First-principles data

formula & space group & system & functional & remark & formation enthalpy [eV per atom] \\
\hline
Cd₄SSeTe₂ & I-4, no. 82 & - & SevenNet-l3i5 (machine-learned potential) & - & -0.54 \\
TiWNiAl5 & P2 & - & DFT-r2SCAN & - & -0.29 \\
Sc₂SeTe₂ & R3m, no. 160 & - & BEEF-vdW & doubtful: it includes the strain energy of another functional's geometry & -1.32 \\
AlIn₅P₅Sb & P3m1, no. 156 & - & vdW-DF-C09 & doubtful: it includes the strain energy of another functional's geometry & -0.17 \\
SnPtO4 & I41md & - & DFT-r2SCAN & - & -1.25 \\
GaO₃Sb & Cm, no. 8 & - & DFT-HSE06 & - & -1.57 \\
Ti10Zn8AlGa & I4/mmm & - & r2SCAN+SOC & - & -0.28 \\
ordered In₀.₆Al₀.₄Sb & R3m, no. 160 & - & WC & doubtful: it includes the strain energy of another functional's geometry & -0.09 \\
RhSSn & P2₁/c, no. 14 & - & DFT (LDA) & - & -0.69 \\
Co₄Sc₂TiZr & P4/mmm, no. 123 & - & BEEF-vdW & doubtful: it includes the strain energy of another functional's geometry & -0.36 \\
La2Au4AgSn3 & P-4m2 & - & DFT-r2SCAN & - & -0.63 \\
FePd₃Pt₅ & Imm2, no. 44 & ferromagnetic & DFT-HSE06 & - & -0.27 \\
SSe₅Sn₂V & Cm, no. 8 & - & r2SCAN+D3(BJ) & - & -0.54 \\
RuSi₂Ta₂ & P4/mbm, no. 127 & - & DFT-HSE06 & doubtful: it includes the strain energy of another functional's geometry & -0.72 \\
AlN₂V₃ & P6₃/mmc, no. 194 & - & SevenNet-l3i5 (machine-learned potential) & - & -0.86 \\
PtSe₂ & R-3m, no. 166 & - & rev-vdW-DF2 & - & -0.35 \\
BiNb₂SbTi₂ & I4mm, no. 107 & - & DFT-PBEsol & - & -0.12 \\
C₂₂H₃₂S₄ & P-1, no. 2 & - & SCAN+rVV10 & doubtful: it includes the strain energy of another functional's geometry & -0.11 \\
ψ-Au₃In₂ & - & - & DFT-r2SCAN & - & -0.22 \\
Ni₇Pt & Cmmm, no. 65 & - & PET-OMat-S (machine-learned potential) & - & -0.03 \\
AgCu₂Se₄Zr & I-42m, no. 121 & - & SevenNet-l3i5 (machine-learned potential) & - & -0.47 \\
Pd6PbSb & P4/mmm & - & N12 & - & -0.42 \\
Cu₃Ga₂Sn & Amm2, no. 38 & - & DFT-r2SCAN & - & 0.11 \\
Cd₄La₃ & Immm, no. 71 & - & DFT-PBEsol & - & -0.32 \\